1. K2CaHfS4 (P2/m): GGA-PBEsol conduction-band effective mass 0.53 m0
2. TiMo<sub>3</sub>Se<sub>2</sub>Te<sub>6</sub> (P3m1): LAK (remark: doubtful: it includes the strain energy of another functional's geometry) heat of formation -0.41 eV atom⁻¹
3. BaSbAsO<sub>6</sub> (P312): GGA-PBEsol isotropic shear modulus μ (Hill approximation) 46.60 GPa, polycrystalline Young's modulus (Hill) 121.5 GPa, single-crystal elastic constant C11 222.0 GPa, single-crystal elastic constant C12 100.2 GPa, single-crystal elastic constant C13 52.91 GPa
4. Rh<sub>5</sub>Zn (P4/mmm): SOGGA V/N 13.3 Å^3/atom
5. Nb4Pt (I4/m): GGA-PBEsol heat of formation -0.27 eV atom⁻¹
6. ordered In<sub>2</sub>S<sub>0.5</sub>Se<sub>0.5</sub> (C2/m), +2% biaxial strain in the (001) plane: GGA-PBEsol (remark: without LO-TO splitting) ω<sub>max</sub>(Γ) 182 1/cm
7. ordered Cd<sub>0.6</sub>Zn<sub>0.4</sub>Te (I-4m2): AK13 hole effective mass (harmonic mean over directions) 0.334 m0
8. ordered AlP<sub>0.25</sub>As<sub>0.75</sub> (Pmm2): PET-OMat-S (machine-learned potential) isotropic shear modulus μ (Hill approximation) 41.05 GPa, polycrystalline Young's modulus (Hill) 103.2 GPa, isotropic Poisson ratio (VRH) 0.257, calculated Vickers hardness (empirical relation) 6.199 GPa, longitudinal wave speed c<sub>L</sub> in a polycrystal 6.162 km/s, aggregate shear-wave velocity V<sub>S</sub> 3.524 km/s
9. ordered Cd<sub>0.25</sub>Zn<sub>0.75</sub>S<sub>0.5</sub>Se<sub>0.5</sub> (Amm2): r²SCAN (remark: without LO-TO splitting) ω<sub>max</sub>(Γ) 303 1/cm
10. FeRh2In (P4/mmm): MACE-MPA-0 (machine-learned potential) lowest optical-branch frequency at the BZ center (negative for an imaginary mode) 103.2 1/cm
11. Ir2CuMg (Cmm2): r²SCAN DOS near E<sub>F</sub> (about ±0.4 eV) 0.703 states/eV per atom, highest Γ-point phonon frequency of the simulation cell 342.8 1/cm
12. RbCdGaBr<sub>6</sub> (P312): GGA-PBEsol heat of formation -1.15 eV atom⁻¹
13. In<sub>4</sub>N<sub>3</sub>Sb (Pmm2): PET-MAD-S 1.6 (machine-learned potential) (remark: without LO-TO splitting) ω<sub>max</sub>(Γ) 527 1/cm
14. barium aluminum tantalate (Fm-3m), at 8 GPa: HSE calculated band gap 5.24 eV
15. ordered Ta<sub>1.5</sub>Nb<sub>0.5</sub>W (P4/mmm): r²SCAN+SOC V/N 17.2 Å^3/atom
16. tetragonal perovskite strontium hafnate, +4.5% biaxial strain in the (100) plane: DFT-LDA calculated band gap 3.49 eV [experiment: unstrained SrHfO3 (cubic perovskite, Pm-3m): band gap 6.1 eV]